First-principles data

Formula, Symmetry, Method, U spin moment magnitude (with SOC) [Bohr magnetons]
UNbB4, P6/mmm, r²SCAN, 0.85